Simulation summary

[optPBE-vdW] (110)-oriented Al2 Mg1 Pd1 Pt2 Zr3 surface [Amm2], 5.2 Å thick (remark: doubtful: it includes the strain energy of another functional's geometry): surface energy γ = 1.8 J/m^2
[r2SCAN meta-GGA] (001)-oriented Hf1 Sc1 Zr2 surface [Pnma], 12.8 Å thick: surface energy γ = 1.8 J/m^2
[PBEsol+D3] (001)-oriented alpha-NaSbS2 surface, 14.2 Å thick (remark: doubtful: it includes the strain energy of another functional's geometry): surface energy γ = 0.4 J/m^2
[PET-OMat-S (machine-learned potential)] (010)-oriented ordered In0.75Ga0.25P0.25As0.75 surface [Cm], 6.3 Å thick: surface energy γ = 0.5 J/m^2
[HISS] (001)-oriented Ca1 La1 Se2 surface [I41/amd], 17.8 Å thick (remark: doubtful: it includes the strain energy of another functional's geometry): surface energy γ = 0.5 J/m^2
[MACE-MPA-0 (machine-learned potential)] (110)-oriented Cu1 Pd1 V3 surface [I4mm], 4.2 Å thick: surface energy γ = 1.8 J/m^2
[HSEsol] (010)-oriented La6 N1 O5 surface [C2/m], 16.3 Å thick (remark: doubtful: it includes the strain energy of another functional's geometry): surface energy γ = 1.4 J/m^2
[HSE06 hybrid DFT] CaHgO2 [R-3m], (11-20) surface, 3.6 Å film: surface energy γ = 0.4 J/m^2
[DFT (PBEsol)] (11-20)-oriented Al4 Co1 Rh1 Ru2 surface [R3m], 10.4 Å thick: surface energy γ = 2.5 J/m^2
[DFT (PBEsol)] (010)-oriented Fe2 Pd6 V1 surface [Fmmm], 11.2 Å thick (remark: doubtful): surface energy γ = 1.6 J/m^2
[MS2] CsBr [P63/mmc], (10-10) surface, 12.9 Å film (remark: doubtful: it includes the strain energy of another functional's geometry): surface energy γ = 0.1 J/m^2
[WC] (110)-oriented Ag1 Hf1 Pd2 surface [P4/mmm], 12.0 Å thick (remark: doubtful: it includes the strain energy of another functional's geometry): surface energy γ = 1.5 J/m^2
[r2SCAN meta-GGA] Zn2Al3 [P-3m1], (0001) surface, 11.5 Å film: surface energy γ = 0.7 J/m^2
[r2SCAN+SOC] CaLaCuGa [F-43m], (110) surface, 7.7 Å film: surface energy γ = 0.9 J/m^2
[DFT (PBEsol)] La2LuScO6 [P3m1], (11-20) surface, 3.7 Å film: surface energy γ = 0.7 J/m^2
[PET-OMat-S (machine-learned potential)] (11-20)-oriented Ga1 Sr1 Zn1 surface [P63/mmc], 6.8 Å thick: surface energy γ = 0.8 J/m^2
[BLYP] (110)-oriented Au1 In1 Zr1 surface [F-43m], 20.4 Å thick (remark: doubtful: it includes the strain energy of another functional's geometry): surface energy γ = 1.3 J/m^2
[PET-MAD-S 1.6 (machine-learned potential)] YSeF [P63/mmc], (11-20) surface, 5.9 Å film: surface energy γ = 0.9 J/m^2
[DFT (PBEsol)] NiAu4Cu5 [P4/mmm], (101) surface, 11.0 Å film: surface energy γ = 1.6 J/m^2
[MACE-MPA-0 (machine-learned potential)] (010)-oriented Mn1 Sb1 Ti1 surface [Pnma], 5.7 Å thick: surface energy γ = 1.3 J/m^2
[r2SCAN meta-GGA] (101)-oriented Ni1 Pt1 Ta4 surface [P4/mcc], 7.8 Å thick: surface energy γ = 2.8 J/m^2
[CHGNet 0.3.0 (machine-learned potential)] (001)-oriented C2 Rh1 U2 surface [I4/mmm], 18.5 Å thick: surface energy γ = 1.6 J/m^2
[r2SCAN meta-GGA] (010)-oriented C1 Mo2 N1 Ti2 surface [Imm2], 4.2 Å thick: surface energy γ = 2.0 J/m^2
[PET-OMat-S (machine-learned potential)] (100)-oriented Ge1 S4 Sc5 surface [I4/m], 8.2 Å thick: surface energy γ = 0.8 J/m^2